At the HSE06 level, β-Ti4Bi2O11 shows a calculated smallest valence-to-conduction band separation at the same k-point of 3.99 eV, a calculated electronic band gap E_g with SOC included of 3.37 eV and a calculated min. direct gap (incl. SOC) of 3.96 eV. In experiments on Ti4Bi2O11 (monoclinic, C2/c), the optical gap is 3.24 eV (powder, UV-Vis diffuse reflectance).